DFT results

At the PBEsol level, the Si$_\text{Ga}$ defect in orthorhombic ordered Ga$_{0.5}$Al$_{0.5}$N [Pmn2$_{1}$, #31] (site fraction 1/8) (remark: doubtful) shows an energy of substitution of 0.59 eV.
According to PBE+D3(BJ), the H$_\text{i}^{0}$ defect in 2H-PbI$_{2}$ [P$\bar{3}$m1, #164] (biaxial ε$_{∥}$ = -0.75% on (0001), 27 atoms/cell) has a maximum change in position of a host atom of 0.312 Å.
According to PET-OMat-S (machine-learned potential), ScVSi2 [Pmc21] has a bulk modulus B of 126 GPa.
In the lab, bulk Si (diamond, Fd-3m) shows a smallest direct gap of 3.4 eV (approximate). According to HSE06@PBE, diamond cubic Si(001) (H-capped slab of thickness 6.8 Å) has a calculated lowest direct bandgap of 2.387 eV.
According to PBE+D3(BJ), Bi substituting for Se in a sheet of SiSSe (1 in 12) (remark: doubtful: it includes the strain energy of another functional's geometry) has an energy of substitution of 2.27 eV.
According to PBE, tetragonal ordered Hf$_{0.5}$Zr$_{0.5}$O$_{2}$(100) [I$\bar{4}$m2, #119] (film 4.0 angstroms in thickness) has an E$_{vac}$ − E$_{CBM}$ of 2.90 eV.
Experimentally, bulk InN (P63mc) has a band gap of 0.7 eV (300 K, direct). At the PBE level, wurtzite InN(11$\bar{2}$0) [P6$_{3}$mc, #186] (film 5.4 angstroms in thickness) shows a calculated band gap of 0.37 eV.
At the MACE-MPA-0 (machine-learned potential) level, W2CoNi [Pmmm] shows a volume per atom of 13.2 Å³ per atom.
According to PET-OMat-S+D3(BJ) (machine-learned potential), trigonal platinum sulfide PtS$_{2}$ [P$\bar{3}$m1, #164] has a lowest zone-center optical phonon frequency (negative if imaginary) of 290.8 cm-1.
At the LDA level, monoclinic ordered ZnS$_{0.75}$Se$_{0.25}$ [Cm, #8] (remark: doubtful: it includes the strain energy of another functional's geometry) shows a heat of formation of -0.86 eV/atom.
At the HSE06@PBE level, a sheet of In5GaSe6 [Cm] (2 layers) (remark: doubtful) shows an ionisation energy of 6.04 eV.
According to WC, P substituting for Si (next to 1 Si and 3 Sn) in SiSn [P3m1] (1 in 12) (remark: doubtful: it includes the strain energy of another functional's geometry) has an energy of substitution of 0.07 eV.